DFT results

[HSE06 on r2SCAN geometries] amorphous InGaZnO4, In atom (bonded to 5 O; 3.88 Å from the defect) at an O vacancy holding one H (charge +1; as H on metal; the missing O was bonded to 2 In and 1 Zn; nearest metals In at 2.0 Å, In at 2.2 Å, Zn at 2.6 Å, Ga at 3.4 Å and Ga at 3.6 Å) (remark: such values missed their lab check, which had only other elements; a learned potential made the glass; includes a lasting rearrangement of the glass): indium-115 quadrupolar coupling C_Q = 205 MHz